crystal & symmetry & system & functional & density of states within about 0.2 eV of the Fermi level [states/eV per atom] \\
\hline
WC-type niobium nitride & - & - & PBEsol & 0.124 \\
intermetallic TiNiCu(110) surface & I4mm & t$_{film}$ = 8.7 Å & LDA & 0.585 \\